{"formula": "single Cu adatom on Cu(100) with 1.5% in-plane biaxial compression", "xc": "transition-state theory on r2SCAN+rVV10", "remark": "not checked against measurements", "rate per path of hopping in the easiest direction (25 °C) [s⁻¹]": 610, "rate per path of hopping in the easiest direction (100 °C) [s⁻¹]": 56000, "rate per path of hopping in the easiest direction (250 °C) [s⁻¹]": 9.7e+06, "rate per path of hopping in the easiest direction (400 °C) [s⁻¹]": 1.7e+08}
{"formula": "single Ru adatom on W(110) with Cu in a quarter of its top layer", "xc": "transition-state theory on PBEsol with r2SCAN+rVV10's prefactor", "remark": "not checked against measurements; the added element's arrangement is assumed", "rate per path of hopping in the easiest direction (25 °C) [s⁻¹]": 6.1e-09, "rate per path of hopping in the easiest direction (100 °C) [s⁻¹]": 8.4e-05, "rate per path of hopping in the easiest direction (250 °C) [s⁻¹]": 4.4, "rate per path of hopping in the easiest direction (400 °C) [s⁻¹]": 1800}
{"formula": "single Au adatom on a 1-ML pseudomorphic Au film on Ru(0001)", "xc": "transition-state theory on PBEsol with r2SCAN+rVV10's prefactor", "remark": "not checked against measurements; the added element's arrangement is assumed", "rate per path of hopping in the easiest direction (25 °C) [s⁻¹]": 2.7e+10}
{"formula": "single Mo adatom on a pseudomorphic Nb bilayer on Mo(110)", "xc": "transition-state theory on r2SCAN+rVV10", "remark": "not checked against measurements; the added element's arrangement is assumed", "rate per path of hopping in the easiest direction (25 °C) [s⁻¹]": 4.1e+07, "rate per path of hopping in the easiest direction (100 °C) [s⁻¹]": 3.5e+08, "rate per path of hopping in the easiest direction (250 °C) [s⁻¹]": 4.1e+09, "rate per path of hopping in the easiest direction (400 °C) [s⁻¹]": 1.6e+10}
{"formula": "gold adatom on iridium (111)", "xc": "transition-state theory on r2SCAN+rVV10", "remark": "this method missed its lab check on barriers; only a scale, as the barrier is under 3 kT", "rate per path of hopping in the easiest direction (400 °C) [s⁻¹]": 6.4e+10}
{"formula": "single Mo adatom on Ta(110) with In in a quarter of its top layer", "xc": "transition-state theory on PBEsol with r2SCAN+rVV10's prefactor", "remark": "not checked against measurements; the added element's arrangement is assumed", "rate per path of hopping in the easiest direction (25 °C) [s⁻¹]": 9.2e-16, "rate per path of hopping in the easiest direction (100 °C) [s⁻¹]": 3.8e-10, "rate per path of hopping in the easiest direction (250 °C) [s⁻¹]": 0.00096, "rate per path of hopping in the easiest direction (400 °C) [s⁻¹]": 3.4}